## clean W(110) surface, reaction Ru(tmm)(CO)3 → C7H5O3Ru* + H* (by C-H scission; Ru(tmm)(CO)3 = tricarbonyl(trimethylenemethane)ruthenium) at a full inhibitor layer of aniline (bound by aniline → C6H6N* + ½ H2; 2.0 per nm²), 1.48 nm² supercell, gas pressure 10 Pa
transition-state theory on rev-vdW-DF2//r2SCAN+rVV10 results
remark: not checked against measurements; no path to this product was searched; with estimated vibrations
log10 of the back-reaction rate constant in s⁻¹ at 250 °C: 3.4

## TiN(111), with a full layer of O in the places of the next N, and H on one O in three, reaction O-H* + MoOCl4 → O-MoOCl3* + HCl, 0.93 nm² cell, gas at 10 Pa
transition-state theory on rev-vdW-DF2//r2SCAN+rVV10 results
remark: this method missed its lab check on sticking probabilities; a lower path may exist; with estimated vibrations
log10 of the back-reaction rate constant in s⁻¹ at 250 °C: 10.3
base-10 logarithm of the reactive sticking coefficient, 250 °C: 0.0

## a-Si3N4 surface bearing 4.3 NH2 groups and 4.3 NH groups per nm², reaction N-H* + SiPh(OMe)3 → N-SiPh(OMe)2* + MeOH (SiPh(OMe)3 = trimethoxy(phenyl)silane), 1.16 nm² supercell, gas pressure 10 Pa
transition-state theory on optB88-vdW//r2SCAN+rVV10 results
remark: r2SCAN+rVV10 missed its lab check on sticking probabilities; its edge-sharing tetrahedra may be unusually reactive; one patch of a glass that a learned potential made; the slab has a lower form
log10 of the back-reaction rate constant in s⁻¹ at 250 °C: 3.6
base-10 logarithm of the reactive sticking coefficient, 250 °C: -9.4

## amorphous HfO2 surface with an OH density of 6.7 nm⁻², reaction O-H* + Hf(NEtMe)4 → O-Hf(NEtMe)3* + HNEtMe (Hf(NEtMe)4 = tetrakis(ethylmethylamido)hafnium) at a full inhibitor layer of aniline (bound by aniline + OH* → C6H6N* + H2O; 4.2 per nm²), 1.19 nm² supercell, gas pressure 10 Pa
transition-state theory on optB88-vdW//r2SCAN+rVV10 results
remark: not checked against measurements; a surface atom is drawn up, over an unknown barrier; an unconfirmed saddle; one patch of a glass that a learned potential made; with estimated vibrations
log10 of the back-reaction rate constant in s⁻¹ at 250 °C: 0.1
base-10 logarithm of the reactive sticking coefficient, 250 °C: -20.8